Formula; Space group; Case; Functional; Result
SrAl₂B₂O₇; Cmcm; -; r2SCAN meta-GGA; "calculated density 3.40 g/cm³; formation energy ΔEcp relative to the most competing phases 21 meV per atom; energy of cohesion 6.50 eV atom⁻¹"
Ba₃BN₃; P4/mmm; -; r2SCAN meta-GGA; net spin moment 0.00 μB/atom
uncharged SV defect in a (−1, −1, +1)%-strained 3C-SiC crystal; -; -; VASP (PBE); "axial zero-field splitting (ZFS) constant D 1727 MHz; rhombic zero-field splitting parameter E 3.29 MHz"
barium bismuth indium oxide Ba₂BiInO₆; Fm3̄m; -; r2SCAN meta-GGA; formation energy per atom -2.14 eV atom⁻¹
cadmium gold iodide CdAu₂I₄; I4₁/a; -; HSE06 hybrid DFT; calculated band-gap energy 2.75 eV
mercury zirconium titanium sulfide HgZr₂TiS₆; P3̄m1; (0001) surface; r2SCAN meta-GGA; E_vac − E_VBM 5.98 eV
BaAs₄O₇; P6/mmm; -; optB86b-vdW; formation energy per atom -1.39 eV atom⁻¹
layered antiperovskite Li₇O₂Br₃; -; -; r2SCAN meta-GGA; formation energy per atom -1.84 eV atom⁻¹